DFT results

compound  symmetry  functional  remark  energy of mixing ΔE_mix (reference states: ZrSn₃S₈ and ZrSn₃Te₈, both in space group P2/m) [meV/atom]
ZrSn3Te4S4  P2/m  MACE-MPA-0 (machine-learned potential)  doubtful: it includes the strain energy of another functional's geometry  24.40